Simulation summary

According to r²SCAN+D3(BJ), arsenic on the selenium site (As_Se) in Hf2TiS4Se2 in P-3m1 (1/8 substitution) (remark: doubtful) has a substitution energy of 2.3 eV.
At the r²SCAN+D3(BJ) level, Zr substituting for Sc (site 2 of 2) in ScInGaN3 in P3m1 (1 in 6) (remark: doubtful: it includes the strain energy of another functional's geometry) shows a substitution energy of 1.1 eV.
At the HSE06 level, the (010) surface of Li5NBr2 in Immm (9.0 Å film) shows an ionization energy of 3.4 eV.
According to HSEsol, a (110)-oriented TaOsSb surface in F-43m (slab thickness = 10.9 Å) has a calculated band gap of 0.2 eV.
According to HISS, a (100)-oriented KNaGdTaO5 surface in P4/nmm (slab thickness = 5.6 Å) (remark: doubtful: it includes the strain energy of another functional's geometry) has a surface energy of 0.8 J/m2.
According to PET-OMat-S (machine-learned potential), Ti7FeIn4N4 in P-3m1 (middle dopant pair) (remark: doubtful: the cell, or its vacuum, may be too small for this result) has an interaction energy of the pair (negative for attraction) of -0.266 eV.
At the rVV10 level, nitrogen on the sulfur site (N_S) (site 2 of 3) in NbW3S3Se5 in Pm (1/6 substitution) shows a density of states within about 0.4 eV of the Fermi level of 0.346 states/eV per atom.
According to r2SCAN, neutral boron at an interstitial site (B_i) in Ta2CN in P-6m2 (supercell of 32 atoms) has a largest shift of a host atom of 0.077 Å.
According to PBEsol, a (100)-oriented TlAsSe3 surface in P21 (slab thickness = 14.3 Å) has a calculated smallest direct gap of 0.927 eV.
According to WC, a (001) film of TaPt2 (about 8 Å thick ({11-20} on the underlying hexagonal axes)) has a density of states within about 0.2 eV of the Fermi level of 0.508 states/eV per atom.
At the HSE06 level, a (110)-oriented BaSr4Zn surface in P4/mmm (slab thickness = 8.5 Å) (remark: doubtful) shows a density of states within about 0.2 eV of the Fermi level of 1.045 states/eV per atom.
At the HSE06 level, a neutral aluminum vacancy (V_Al) (site 1 of 4) in Sr3CaAl8 in Cm (supercell of 36 atoms) shows a density of states within about 0.4 eV of the Fermi level of 0.426 states/eV per atom.
According to PBEsol, Ti3W3Al2 in R32 has an energy of formation of -0.2 eV/atom.
At the r²SCAN+SOC level, lead on the indium site (Pb_In) (site 3 of 5) in In5N3P2 in Cm (1/15 substitution) (remark: doubtful: it includes the strain energy of another functional's geometry) shows a substitution energy of 1.5 eV.
According to HSE06, a neutral molybdenum vacancy (V_Mo) in a sheet of WMoS4 (supercell of 24 atoms) has an electron affinity of 5.5 eV.
At the PBEsol level, a (11-20)-oriented InGaF6 surface in R-3 (slab thickness = 12.9 Å) shows an electron affinity of 6.6 eV.
At the r2SCAN level, Zr6CoRu3Sn6 in P-6 shows a density of states within about 0.4 eV of the Fermi level of 0.477 states/eV per atom and an energy of mixing from Zr3Co2Sn3 and Zr3Ru2Sn3 in the P-62m structure of 4.138 meV/atom.
According to LDA, chlorine on the selenium site (Cl_Se) (site 5 of 6) in Rb2ZnP2Se6 in P-1 (1/24 substitution) has a calculated widest gap near the Fermi level of 1.181 eV and a calculated gap between filled and empty levels of 0.221 eV.
At the r2SCAN level, a (010)-oriented double perovskite La2CoPtO6 surface (slab thickness = 11.6 Å) (remark: doubtful) shows a surface energy of 1.3 J/m2.
At the TM level, Si substituting for Be in zinc-blende BeSe in F-43m (1 in 27) shows a calculated widest gap near the Fermi level of 1.486 eV and a calculated gap between filled and empty levels of 0.351 eV. When undoped BeSe (F-43m) is measured, the band gap is 4.2 eV.
At the r2SCAN level, tungsten on the vanadium site (W_V) in NbV2C in Cmcm (1/12 substitution) shows a lattice constant a of 3.095 Å, a lattice constant b of 8.919 Å, a lattice constant c of 6.950 Å, a mean distance from the doped site to its 5 nearest neighbours of 2.346 Å and a change in volume per atom of 1.264 %.
At the HSE06 level, AcHO2 in P21/m shows a lattice constant a of 4.561 Å, a lattice constant b of 4.098 Å, a lattice constant c of 6.673 Å, a density of 7.231 g/cm³, a mean distance to the nearest neighbour of 1.723 Å and a β of the conventional cell of 106.8 °.
At the AM05 level, the (110) surface of CuPtSb in F-43m (6.4 Å film) (remark: doubtful: it includes the strain energy of another functional's geometry) shows a surface energy of 1.1 J/m2.
According to r2SCAN, gallium on the germanium site (Ga_Ge) in Mg4Ir2GeSi in P-6m2 (1/4 substitution) has a lattice constant a of 4.220 Å, a lattice constant c of 8.802 Å, a mean distance from the doped site to its 3 nearest neighbours of 2.473 Å and a change in volume per atom of 0.163 %.
According to HSE06, a (001) slab of potassium hexafluoroarsenate (KAsF6) in C2/m (slab thickness = 8.4 Å) has an electron affinity of 3.1 eV.
At the HISS level, a (001)-oriented K2TeBr4I2 surface in C2/m (slab thickness = 6.4 Å) shows a calculated band gap of 2.9 eV.
According to HSE12s, gamma-Nb4N3 has a density of states within about 0.4 eV of the Fermi level of 0.323 states/eV per atom.
According to BEEF-vdW, a (100)-oriented Zr6B2CS3 surface in C2/m (slab thickness = 22.5 Å) has a density of states within about 0.2 eV of the Fermi level of 0.340 states/eV per atom.
According to r2SCAN, Ti substituting for Y (next to 3 Ca, 12 Mg and 1 Y) in CaMg8Y3 in P3m1 (1 in 9) has a density of states within about 0.4 eV of the Fermi level of 0.864 states/eV per atom and a spin polarisation near the Fermi level of 1.19 %.
At the PBEsol level, a neutral selenium vacancy (V_Se) (site 2 of 2) in Ba4SSe3 in R-3m (supercell of 32 atoms) (remark: doubtful: the moment doesn't fit the electron count, so bands are partly filled on this k-mesh) shows a net spin moment of the cell of 1.332 μB and a largest spin moment on one atom of 0.033 μB.
At the r²SCAN+SOC level, mercury on the gallium site (Hg_Ga) in RuPdGaAl in Pmmm (1/8 substitution) shows a density of states within about 0.4 eV of the Fermi level of 0.267 states/eV per atom.
According to r²SCAN+D3(BJ), a (10-10)-oriented Ag5Cu4 surface in P31m (slab thickness = 12.4 Å) has a work function of 4.1 eV.